Simulation summary

Task: estimate the r2SCAN meta-GGA result for an O atom (bonded to 1 In, 1 Ga and 1 Zn at 1.84 to 2.05 Å) in amorphous form of InGaZnO4 (defect-free, melt-quenched sample 3) (remark: such values missed their lab check; a learned potential made the glass).
Answer: quadrupole coupling C_Q of ¹⁷O 5.25 MHz and field-gradient asymmetry η 0.16